{"formula": "SiO2 on strained Si0.5Ge0.5(001), lattice-matched in-plane to Si", "case": "Si dangling bond (backed by two Si and one Ge, a centre of the Pb family) near the interface, 0.9 Å into the Si0.5Ge0.5 from interface 1, total charge 0, reaction: Si• + HCl → Si-Cl + H", "xc": "r2SCAN+rVV10", "remark": "one path at one site in one model; the released atom ends up bonded, not free; not checked against measurements", "EIS − E(DB⁰) − E(HCl, gas) [eV]": 0.07}
{"formula": "near-interface Ge dangling bond with three Ge back-bonds at Al2O3/Ge(001)", "case": "0.6 Å into the Ge from interface 2, the lower (001) face of Ge against Al2O3, total charge 0, reaction: among the atoms of Ge• + HCl, a step that breaks O-Al, Al-Cl, O-H and Al-Cl and forms Ge-Cl, Ge-H and Al-O", "xc": "HISS", "remark": "one path at one site in one model; not checked against measurements", "EIS − E(DB⁰) − E(HCl, gas) [eV]": -1.25, "energy of the reaction-path end point relative to the neutral dangling bond and HCl at infinite separation [eV]": 0.91}